{"compound": "a single Cu adatom on Co(0001) with Au in a quarter of its top layer", "method": "transition-state theory on r2SCAN+rVV10 with RPBE's prefactor", "remark": "not checked against measurements; the added element's arrangement is assumed", "jump rate per path along the easiest diffusion direction at 25 °C [s⁻¹]": 4.3e+07, "jump rate per path along the easiest diffusion direction at 100 °C [s⁻¹]": 3.9e+08, "jump rate per path along the easiest diffusion direction at 250 °C [s⁻¹]": 4.8e+09, "jump rate per path along the easiest diffusion direction at 400 °C [s⁻¹]": 2e+10}
{"compound": "isolated gold adatom on a two-layer pseudomorphic gold film on the (0001) surface of ruthenium", "method": "transition-state theory on PBEsol", "remark": "not checked against measurements; the adatom is metastable, as it's lower once it enters or rearranges the surface; the added element's arrangement is assumed; the prefactor is assumed, and may be tenfold off; only a scale, as the barrier is under 3 kT", "jump rate per path along the easiest diffusion direction at 25 °C [s⁻¹]": 6.8e+11, "jump rate per path along the easiest diffusion direction at 100 °C [s⁻¹]": 1.3e+12, "jump rate per path along the easiest diffusion direction at 250 °C [s⁻¹]": 3.1e+12, "jump rate per path along the easiest diffusion direction at 400 °C [s⁻¹]": 5.3e+12}
{"compound": "a single Mo adatom on Cu(111) with Pt in a quarter of its top layer", "method": "transition-state theory on RPBE with r2SCAN+rVV10's prefactor", "remark": "not checked against measurements; the added element's arrangement is assumed", "jump rate per path along the easiest diffusion direction at 25 °C [s⁻¹]": 7.1e+07, "jump rate per path along the easiest diffusion direction at 100 °C [s⁻¹]": 5.4e+08, "jump rate per path along the easiest diffusion direction at 250 °C [s⁻¹]": 5.4e+09, "jump rate per path along the easiest diffusion direction at 400 °C [s⁻¹]": 1.9e+10}
{"compound": "isolated Ru adatom on W(110) with 25% Au in the top layer", "method": "transition-state theory on RPBE with r2SCAN+rVV10's prefactor", "remark": "not checked against measurements; the adatom is metastable, as it's lower once it enters or rearranges the surface; the added element's arrangement is assumed", "jump rate per path along the easiest diffusion direction at 25 °C [s⁻¹]": 2.2e-15, "jump rate per path along the easiest diffusion direction at 100 °C [s⁻¹]": 6.1e-10, "jump rate per path along the easiest diffusion direction at 250 °C [s⁻¹]": 0.0010, "jump rate per path along the easiest diffusion direction at 400 °C [s⁻¹]": 2.8}
{"compound": "lone Ir atom adsorbed on Mo(110) with both in-plane lattice constants expanded by 1.5%", "method": "transition-state theory on PBEsol with r2SCAN+rVV10's prefactor", "remark": "not checked against measurements", "jump rate per path along the easiest diffusion direction at 25 °C [s⁻¹]": 0.042, "jump rate per path along the easiest diffusion direction at 100 °C [s⁻¹]": 21, "jump rate per path along the easiest diffusion direction at 250 °C [s⁻¹]": 25000, "jump rate per path along the easiest diffusion direction at 400 °C [s⁻¹]": 1.3e+06}